tetragonal FeCo₂Al₄ (space group I4/mmm) was studied in r²SCAN, where its resistivity × MFP, worst axis equals 32.5 ×10⁻¹⁶ Ω m² and its current spin polarization equals -47 %. Within r²SCAN, trigonal ordered HfNi₂Ga₀.₅Al₀.₅ (space group P3̄m1) is found to have a reflectance at 450 nm of 44 %, a reflectance at 550 nm of 42 %, a reflectance at 633 nm of 39 % and a reflectance at 650 nm of 41 %.